First-principles data

* IrSiP (Pmn2_1, #31), +0.75% biaxial strain in the (010) plane: DFT-PBEsol strain-induced change in total energy 1.779 meV atom⁻¹, average in-plane stress (σxx + σyy)/2 (tensile > 0) 2.489 GPa
* hexagonal mercury(II) oxide, -1.5% biaxial strain in the (10-10) plane: vdW-DF-C09 strain-induced change in total energy 1.943 meV atom⁻¹, average in-plane stress (σxx + σyy)/2 (tensile > 0) -1.412 GPa